First-principles data

monoclinic HfO2 (P2_1/c, no. 14), Pd atom occupying a Hf lattice site, total magnetic moment 1 μB for q = -1 and 0 μB for q = -2, metastable configuration at q = -1 by HISS (remark: a lower electronic state was found; the carrier changes its orbital on the way; from an extrapolated curve; such barriers missed their lab check, and real ones can be far lower) => classical capture barrier from the configuration-coordinate curves (electron capture at charge -1) 0.82 eV